Simulation summary

Mg5 Pd6 Zr1 (Immm, no. 71), (100) surface plane, Mg5 Pd6 Zr1 termination above Mg5 Pd6 Zr1 by DFT (r2SCAN) => change in distance of the outermost Pd atoms from the slab midplane on relaxation -0.19 Å, change in distance of the outermost Zr atoms from the slab midplane on relaxation -0.07 Å
Cu1 Mg2 (Fddd, no. 70), (010) surface plane, Mg termination above Mg2Cu2 by DFT (r2SCAN) => change in distance of the outermost Mg atoms from the slab midplane on relaxation 0.02 Å
Ni7 Si8 (P2/m, no. 10), (100) surface plane, a half layer of Ni termination above Ni and Si by DFT (r2SCAN) => change in distance of the outermost Ni atoms from the slab midplane on relaxation -0.15 Å
Sr4AlTaO8 (Cmmm), (101) surface, ending in Sr4AlTaO8 over Sr4AlTaO8 by DFT (r2SCAN) => change in distance of the outermost Sr atoms from the slab midplane on relaxation -0.13 Å, change in distance of the outermost Ta atoms from the slab midplane on relaxation -0.09 Å, change in distance of the outermost Al atoms from the slab midplane on relaxation -0.14 Å
Ba1 Gd2 O4 (Fd-3m, no. 227), (110) surface plane, a half layer of Gd termination above O by DFT (r2SCAN) => change in distance of the outermost Gd atoms from the slab midplane on relaxation -0.12 Å
Ba5 Br6 O4 Si1 (C2/c, no. 15), (12-1) surface plane, Si termination above BaOBr2 by r2SCAN+rVV10 => change in distance of the outermost Si atoms from the slab midplane on relaxation -0.76 Å
Sc5Te3 (P63/mcm), (10-10) surface, ending in Te over Sc by DFT (r2SCAN) => change in distance of the outermost Te atoms from the slab midplane on relaxation 0.10 Å
Hg1 O2 Rb2 (I4/mmm, no. 139), (110) surface plane, Hg1 O2 Rb2 termination above Hg1 O2 Rb2 by DFT (r2SCAN) => change in distance of the outermost Rb atoms from the slab midplane on relaxation 0.00 Å, change in distance of the outermost Hg atoms from the slab midplane on relaxation -0.06 Å, change in distance of the outermost O atoms from the slab midplane on relaxation -0.08 Å
βII-Li2FeSiO4, (010) surface plane, 2 Li termination above 2 O by r2SCAN+U => change in distance of the outermost Li atoms from the slab midplane on relaxation -0.17 Å
antiperovskite Ca3PbO (Pm-3m), (111) surface, ending in half a plane of O over Ca3Pb by DFT (r2SCAN) => change in distance of the outermost O atoms from the slab midplane on relaxation -0.41 Å
Mn1 V8 (I4/mmm, no. 139), (110) surface plane, 3 V termination above V2Mn by DFT (r2SCAN) => change in distance of the outermost V atoms from the slab midplane on relaxation -0.04 Å
Y2FeGaC (P4/mmm), (001) surface, ending in half a plane of FeGa over Y2C by DFT (r2SCAN) => change in distance of the outermost Fe atoms from the slab midplane on relaxation -0.12 Å, change in distance of the outermost Ga atoms from the slab midplane on relaxation -0.02 Å
B1 MnO, (100) surface plane, MnO termination above MnO by r2SCAN+U => change in distance of the outermost O atoms from the slab midplane on relaxation -0.02 Å, change in distance of the outermost Mn atoms from the slab midplane on relaxation -0.04 Å
O6 Ru1 Sr4 (R-3c, no. 167), (11-20) surface plane, 2 Sr termination above 2 O by DFT (r2SCAN) => change in distance of the outermost Sr atoms from the slab midplane on relaxation -0.24 Å
Ga1 Ge2 Ni1 Y1 (Cmmm, no. 65), (010) surface plane, GaGe termination above Ni by DFT (r2SCAN) => change in distance of the outermost Ge atoms from the slab midplane on relaxation 0.08 Å, change in distance of the outermost Ga atoms from the slab midplane on relaxation -0.15 Å
L12 Pt3In, (111) surface plane, Pt3In termination above Pt3In by DFT (r2SCAN) => change in distance of the outermost Pt atoms from the slab midplane on relaxation -0.09 Å, change in distance of the outermost In atoms from the slab midplane on relaxation 0.14 Å